Simulation summary

the reaction Ru(dmpd)2* + H* → Ru(dmpd)* + Hdmpd* on Ru(0001), Hdmpd: 2,4-dimethyl-1,3-pentadiene, dmpd: 2,4-dimethylpentadienyl by harmonic transition-state theory on rev-vdW-DF2 (remark: this method missed its lab check on barriers; the saddle is only one stage's, and another may be higher; DFT didn't follow the whole path) -> log10 of the forward rate constant in s⁻¹ (200 °C, per site at unit coverages) 4.6, log10 of the forward rate constant in s⁻¹ (300 °C, per site at unit coverages) 6.1, log10 of the forward rate constant in s⁻¹ (400 °C, per site at unit coverages) 7.2, log10 of the backward rate constant in s⁻¹ (300 °C, per site at unit coverages) -18.6